{"compound": "gaseous CoFCl(tmeda)", "system": "name: chlorofluoro(tetramethylethylenediamine)cobalt", "method": "binary-encounter-Bethe (BEB) theory on G0W0 levels//ωB97X-D3(BJ)", "remark": "not checked against measurements", "electron-impact ionisation rate coefficient for Maxwellian electrons at kT = 2 eV [m³/s]": 5.9e-16, "electron-impact ionisation rate coefficient for Maxwellian electrons at kT = 3 eV [m³/s]": 4.8e-15, "electron-impact ionisation rate coefficient for Maxwellian electrons at kT = 5 eV [m³/s]": 3.3e-14, "electron-impact ionisation rate coefficient for Maxwellian electrons at kT = 10 eV [m³/s]": 1.8e-13}